r²SCAN on HSE06 geometries run on GaN (gallium(III) nitride), V_Ga–F_N complex, charge 0, spin 1/2, about C1 symmetry, nucleus: Ga with 4 N at 1.93 to 1.95 Å, 1.93 Å from the atom with the most spin (remark: the isotropic part lacks core polarization; in a test radical the isotropic part was over 25% off the all-electron value) finished: ⁶⁹Ga isotropic hyperfine coupling = -99.1 MHz, anisotropic part (A∥ − a_iso)/2 of the ⁶⁹Ga hyperfine interaction = 3.47 MHz